Computed values

formula	system	method	shortest nonbonded distance from adsorbate C to surface Ga [Å]	largest change in In-C bond length on adsorption [Å]
InCp adsorbed on hydroxylated β-Ga2O3(010), with 5.8 terminal OH and 5.8 bridging OH per nm²	0.73 intact molecules per nm²	r2SCAN+rVV10	2.82	0.075